DFT results

At the SCAN+rVV10 level, ZnNiLa2B [P4/mmm] shows a density of states within about 0.4 eV of the Fermi level of 0.736 states/eV per atom.

According to DFT-r2SCAN, Ga2Ni2Si [C2/m] has a lattice constant a of 6.788 Å, a lattice constant b of 3.918 Å, a lattice constant c of 4.893 Å, a density of 7.272 g/cm³, a mean distance to the nearest neighbour of 2.393 Å and a mean distance from Si to its 6 nearest neighbours of 2.363 Å.

According to EV93, Ti2Pt2GeSn [R3m] has a hole mass (harmonic mean over directions) of 0.742 m_e.

According to DFT-r2SCAN, In3NPAs [P3m1] (at 4 GPa) has a density of states within about 0.2 eV of the Fermi level of 0.095 states/eV per atom.

According to DFT-PBEsol, CaRbSb [P4/nmm] has a static permittivity of 11.9.

At the DFT-r2SCAN level, Zn3Hg3Se2S2Te2 [Cm] shows a mean electron mass of 0.06 m_e.

At the r²SCAN+D3(BJ) level, C6N6O3 [P6_3/m] (at 4 GPa) shows a lowest optical phonon at the zone centre (negative if imaginary) of 89.34 cm⁻¹.

At the HISS level, Cu4FeS4 [I-42m] (+2% uniaxial strain along [001]) shows a volume of 17.2 Å³/atom.

At the PBEsol+D3(BJ) level, AgLaSrSe3 [C2/m] shows a hole mass (harmonic mean over directions) of 0.378 m_e.

According to DFT (LDA), lithium hexafluoroniobate [Fm-3m] (remark: without LO-TO splitting) has a top optical phonon of 709 cm-1.

At the PET-OMat-S (machine-learned potential) level, OsNbSb [F-43m] (remark: without LO-TO splitting) shows a top optical phonon of 192 cm-1.

According to MS2, HfSeTe [P3m1] (at 4.5 GPa) has a density of states within about 0.2 eV of the Fermi level of 0.221 states/eV per atom and a mean Fermi velocity of 4.131 10⁵ m/s.

According to DFT-r2SCAN, Ga5As4Bi [Imm2] has an energy of formation of -0.34 eV/atom.

At the DFT-PBEsol level, rock salt cadmium(II) selenide (+2% biaxial strain in the (001) plane, other dimensions held) shows a resistivity times mean free path, ρλ (in the basal plane) of 53.29 10⁻¹⁶ Ω m², a resistivity times mean free path, ρλ (along c) of 34.78 10⁻¹⁶ Ω m², an energy relative to the unstrained cell of 8.599 meV/atom and a mean in-plane stress, positive in tension of 2.926 GPa.

According to DFT-PBEsol, ZnRuBa2N [P4/mmm] (remark: without LO-TO splitting) has a top optical phonon of 687 cm-1.

According to DFT-r2SCAN, SnRh2Cr [I4/mmm] (+2% uniaxial strain along [110]) has a net moment of 0.00 μB/atom.